DFT results

compound & symmetry & case & method & remark & Fermi contact hyperfine coupling of ⁵³Cr [MHz] & chromium-53 anisotropic hyperfine coupling T (A∥ = a$_{iso}$ + 2T) [MHz] \\
\hline
hexagonal La2O3 & P-3m1 & Cr on La's site, charge -1, spin 2, about C1 symmetry, nucleus: Cr with 4 O at 2.00 to 2.11 Å, part of the defect and with the most spin & DD-PBE0 on HSE06 geometries & transition-metal guests' couplings missed their lab check; the orbital term is left out, and may be large & 1.46 & -4.07 \\